- Cd2AuZn3 (R-3m), +2% biaxial strain in the (0001) plane: PBEsol (remark: doubtful) E<sub>strain</sub> 4.545 meV per atom
- Co<sub>2</sub>Al<sub>3</sub> (P-3m1), -1% biaxial strain in the (11-20) plane: MEAM (force field) E<sub>strain</sub> 2.580 meV per atom, average in-plane stress (tensile positive) -3.114 GPa
- laitakarite (Bi4Se3) (R-3m), +2.4% uniaxial strain along [0001]: PET-OMat-S+D3(BJ) (machine-learned potential) E<sub>strain</sub> 1.456 meV per atom, σ (uniaxial, tension positive) 0.696 GPa
- C5H8F4N2O (C2/c), +0.75% biaxial strain in the (001) plane: r²SCAN+rVV10 E<sub>strain</sub> 0.088 meV per atom, average in-plane stress (tensile positive) 0.179 GPa